DFT results

hexagonal Ti<sub>3</sub>SiC<sub>2</sub> [P6<sub>3</sub>/mmc], interstitial oxygen (O<sub>i</sub>), lowest-energy site, O referenced to H<sub>2</sub>O with H<sub>2</sub> as by-product by PBEsol on rescaled r2SCAN geometries (remark: not checked against measurements; the lowest interstitial has a host atom off its site, which may take a high barrier to reach) => solution energy without ZPE correction -0.03 eV, zero-point-corrected dissolution energy (zero-point term from r²SCAN) -0.27 eV